| compound | space group | system | functional | remark | result | lab value |
|---|---|---|---|---|---|---|
| SnSiSSe3 | P3m1 | - | rVV10 | - | electron effective mass m* 0.32 mₑ | - |
| TaNb<sub>3</sub>C<sub>2</sub>Se<sub>4</sub> | Cm, no. 8 | - | r²SCAN+D3(BJ) | - | enthalpy of formation -0.9 eV atom⁻¹ | - |
| SnPt<sub>3</sub>S<sub>8</sub> | C2/m, no. 12 | - | HSE06+D3(BJ) | - | theoretical E<sub>gap</sub> 1.1 eV | - |
| Mg6NiPtPd4 | I4/mmm | +0.8% uniaxial strain along [001] | GGA-PBEsol | - | electronic DOS in a window of about ±0.4 eV centered on the Fermi energy 0.295 states/eV per atom; elastic strain energy 0.196 meV atom⁻¹; uniaxial normal stress (compression negative) 0.546 GPa | - |
| TiCuB | Cmcm, no. 63 | -0.75% biaxial strain parallel to (001) | HSE06 | - | theoretical E<sub>gap</sub> 0.0 eV | - |
| fluorite-type nickel disilicide | - | +2.25% biaxial strain parallel to (110) | MACE-MPA-0 (machine-learned potential) | without LO-TO splitting | ω<sub>max</sub>(Γ) 277 cm^-1 | - |
| InYSn<sub>2</sub> | P4/mmm, no. 123 | - | vdW-DF | - | lowest optical phonon frequency at Γ (imaginary shown as negative) 52.98 cm^-1 | - |
| AgCd2InS4 | I-42m | at 3 GPa | LDA | - | V/N 22 Å³/atom | - |
| K<sub>2</sub>N<sub>2</sub>F | C2/m, no. 12 | - | HSE06 | - | V/N 19 Å³/atom | - |
| beryllium sulfide | P4<sub>2</sub>/mnm, no. 136 | +4.5% biaxial strain parallel to (001) | GGA-PBEsol | - | V/N 16 Å³/atom | - |
| MgSe | Cmc21 | - | LDA | - | theoretical E<sub>gap</sub> 2.5 eV | MgSe (zinc blende, F-43m): band gap 4.05 eV (300 K) |
| Sr<sub>2</sub>SeI<sub>2</sub> | P-3m1, no. 164 | lattice fixed to that of Sr<sub>2</sub>TeI<sub>2</sub> | PET-OMAD-S+D3(BJ) (machine-learned potential) | - | lowest optical phonon frequency at Γ (imaginary shown as negative) 43.15 cm^-1 | - |